Simulation summary

r2SCAN+rVV10 gives Br4F2Rb2Zr (C2/m) a F 2p orbital occupancy per atom of 5.6 and a normalized first moment of the occupied F 2p projected density of states about the VBM of -3.77 eV.

r2SCAN gives ordered RhSn0.5Si0.5 (Pmmn) an absorptive part of the interband relative permittivity at 3 eV of 11 and an absorptive part of the interband relative permittivity at 5 eV of 11.

r2SCAN+rVV10 predicts that AsBiY2 (R-3m) has a resistivity–mean free path product along the worst axis of 66.8 ×10⁻¹⁶ Ω m².

r2SCAN predicts that Ba2Ge4PtZn3 (P-4m2) has a N(EF) including spin-orbit coupling of 0.33 per eV per atom.

r2SCAN gives ordered HfIn0.5Al0.5 (P4/mmm) a D(EF) of 0.60 per eV per atom.

r2SCAN+rVV10 shifted to the HSE06 gap predicts that AsF6KPb (P3) has a static index of refraction (electronic only) of 1.66, an ε_inf of 2.76, a refractive index at a wavelength of 589 nm of 1.68, a birefringence in the long-wavelength limit of 0.040, a birefringence at 589 nm of 0.044 and an Abbe no. of 45.

r2SCAN gives AlAu3Ca2Ga4 (P-4m2) an Al 3p orbital occupancy per atom of 2.3 and an occupied Al 3p band center relative to the Fermi level of -3.76 eV.

r2SCAN+rVV10 gives Na3Pu2Se6Tl (C2/m) a conduction-band effective mass of 11.00 m₀.

r2SCAN predicts that tetragonal CaSi2 has a rigidity modulus of 43.2 GPa, a Young's modulus of 106 GPa, a Poisson's ratio of 0.23, a density ρ of 2.61 g/cm3, a bulk modulus B of 63.3 GPa and an elastic anisotropy index Aᵁ of 0.42. Experiment gives it a density of 2.58 g/cm³ (α-ThSi2 type, high-pressure high-temperature synthesised form, X-ray diffraction).

r2SCAN gives Ag5Pd3 (Cmmm) an elastic tensor component C11 of 154 GPa, an elastic tensor component C12 of 123 GPa, an elastic tensor component C13 of 120 GPa, an elastic tensor component C22 of 159 GPa, an elastic tensor component C23 of 106 GPa and an elastic tensor component C33 of 160 GPa.

r2SCAN+U predicts that CrHg2O6Pa (R-3) has a me* (∥ ab) of 0.56 m₀ and an electron effective mass along c of 0.89 m₀.

r2SCAN gives Y2AgAl3 (Fmmm) a hyperbolic window width of 0.00 eV and a mean imaginary part of the interband dielectric function from 800 to 2500 nm of 26.

r2SCAN+U gives F6FeMn2 (P4_2/mnm) an elastic tensor component C11 of 113 GPa, an elastic tensor component C12 of 91.1 GPa, an elastic tensor component C13 of 82.1 GPa, an elastic tensor component C33 of 167 GPa, an elastic tensor component C44 of 30.1 GPa and an elastic tensor component C66 of 75.5 GPa.

r2SCAN gives Ta5Fe4P4 (I4/m) a minimum Fe–P interatomic distance of 2.26 Å and a minimum Ta–P interatomic distance of 2.56 Å.

r2SCAN+rVV10 gives Cl4CuRb3 (Pmn2_1) a mean Rb Bader volume of 28.3 Å³, a mean Cu Bader volume of 15.3 Å³ and a mean Cl Bader volume of 36.2 Å³.

r2SCAN gives Pd4Sb3Sr2Ti (P-4m2) a minimum Pd–Sb interatomic distance of 2.66 Å, a minimum Ti–Pd interatomic distance of 2.66 Å and a minimum Sr–Sb interatomic distance of 3.40 Å.

r2SCAN gives AgRhY3 (C2/m) a D(EF) of 0.79 per eV per atom.

r2SCAN predicts that LaNiCu (C2/m) has a formation energy per atom of -0.22 eV atom⁻¹.

r2SCAN predicts that CrIrNi3 (P2_1/m) has a resistivity–mean free path product along the worst axis of 24.1 ×10⁻¹⁶ Ω m².

r2SCAN gives Ba2Ga3Pt4Zn (P-4m2) a bulk modulus K of 93 GPa.

r2SCAN predicts that Al3C3Cr4Y2 (C2/c) has a volume of 13.8 Å³/atom.

r2SCAN+rVV10 predicts that CsLuSe2 (R-3m) has a formation energy relative to the convex hull of 0.0 meV atom⁻¹, a cohesion energy of 4.66 eV atom⁻¹ and a density ρ of 6.32 g/cm3.

r2SCAN gives rhombohedral Cr2S3 (R-3) a mean Cr Bader volume of 9.5 Å³ and a mean S Bader volume of 22.4 Å³.

r2SCAN predicts that BaGeO8V2 (P-3) has a K/μ of 1.05, a P-wave velocity VP of 4.57 km/s, a transverse sound velocity of 2.96 km/s, an average elastic wave velocity vm of 3.24 km/s, a Debye temp. of 398 K and a minimum lattice thermal conductivity κ_min of 0.99 W m-1 K-1.